Simulation summary

When CaZrSe₃ (calcium zirconium selenide) (P6/mmm, No. 191) is calculated with DFT (r2SCAN), the net magnetic moment is 0.00 μB per atom.
We ran r2SCAN+rVV10 on lanthanum nickel tin sulfide (La₂NiSnS₆) (Cc, No. 9) and found that its net magnetic moment is 0.00 μB per atom.
We ran DFT (r2SCAN) on Sr₂OTe (I4̄2d, No. 122) and found that its net magnetic moment is 0.00 μB per atom.
We ran DFT (r2SCAN) on Mn23Be6 (R3m) and found that its net magnetic moment is 0.00 μB per atom.